Computed values

the RPA on a reaction (on r2SCAN's orbitals) run on B-tantalum pentoxide, reaction: anode_Li finished: mean discharge potential against lithium with a lower cut-off of 0.05 V from the random-phase approximation (RPA) = 0.97 V
PBEsol+DMFT at 600 K with a fixed double counting run on ErCrCoSi2 in P4/nmm, no. 129 (remark: 4f levels left out) finished: share of the density of states projected onto magnetic ions at the poorer gap edge in dynamical mean-field theory (0 if there is no gap or a wide band sets it) = 0.00 %
DFT (PBEsol) run on Co3Ni in P63/mmc, no. 194 finished: shear elastic modulus = 125 GPa, modulus of elasticity in tension = 321 GPa
r2SCAN+rVV10 run on Si2Sb3 in C2/c, no. 15 finished: net magnetization = 0.00 μB per atom